formula  symmetry  system  measured  theory  remark  result
TaWSe4  P-6m2  -1% uniaxial strain along [11-20]  unstrained W0.50Ta0.50Se2 (alloy, CdCl2 type, R-3m): density = 8.999 g/cm³ (powder, X-ray density)  PBE+D3(BJ)  -  c 12.71 Å; density 9.204 g/cm³; nearest-neighbor distance averaged over all atoms 2.560 Å; shortest Se–X distance (X in the first shell) 2.544 Å; maximum distance from Se to its first-shell neighbors 2.584 Å; average strain perpendicular to the loading direction 0.182 %
PtNiCu2  C2/m  at 4.5 GPa  -  PET-OMat-S (machine-learned potential)  without LO-TO splitting  highest Γ-point phonon frequency 266 cm-1